At the r²SCAN level, C8H4Cr2O8P2 in No. 64 shows a CBM effective mass of 8.39 m0.
According to HSE06, Cu2MnTiS4 in Fmm2 has a CBM effective mass of 0.79 m0.
According to rev-vdW-DF2, InAl3P3Sb in Pmm2 has a CBM effective mass of 0.20 m0.
At the r²SCAN level, MgGa2SnN4 in No. 25 shows a CBM effective mass of 0.15 m0.
According to TM, BeZn2Se2Te in P3m1 (+2.25% biaxial strain in the (10-10) plane, other dimensions held) has a CBM effective mass of 0.14 m0.
At the LDA level, Be2Si2P3As in No. 5 shows a CBM effective mass of 0.32 m0.
According to GGA-PBEsol, BaCuSbTe3 in No. 11 has a CBM effective mass of 0.19 m0.
According to HSE06+D3, ordered Ga0.875Al0.125S in No. 156 (under biaxial strain of -1% in the (0001) plane) has a CBM effective mass of 0.73 m0.
At the HISS level, C18H12 in C2/c (at 1 GPa) shows a CBM effective mass of 1.02 m0.
According to GFN1-xTB (tight binding), B2PAs in No. 160 (under biaxial strain of +2.4% in the (10-10) plane) has a CBM effective mass of 0.43 m0.
According to r²SCAN, BeHgZn2S3Se in No. 8 has a CBM effective mass of 0.18 m0.
According to r²SCAN, YScSe2O6F2 in Pm (+0.8% biaxial strain in the (010) plane) (remark: doubtful) has a CBM effective mass of 2.34 m0.
According to r²SCAN, HgZn4S2Te3 in Cm (-2.25% biaxial strain in the (001) plane, other dimensions held) has a CBM effective mass of 0.13 m0.
At the r2SCAN+rVV10 level, KAgMnCl6 in No. 149 (remark: doubtful) shows a CBM effective mass of 3.38 m0.
At the GGA-PBEsol level, CoSb2-type iridium dinitride (-2.25% (100) biaxial strain, out-of-plane dimension fixed) shows a CBM effective mass of 1.53 m0.
According to r2SCAN+D3(BJ), C18H12N4 in P-1 (at 1 GPa) has a CBM effective mass of 1.00 m0.